DFT results

Calculations on Si3Ge2Sn (No. 8) with DFT (LDA) yield a calculated E_g of 0.19 eV.

With r2SCAN+SOC, we obtain for IrGe2(110) (No. 225) (t_film = 4.2 Å) (remark: doubtful: it includes the strain energy of another functional's geometry) a surface formation energy of 1.08 J m⁻².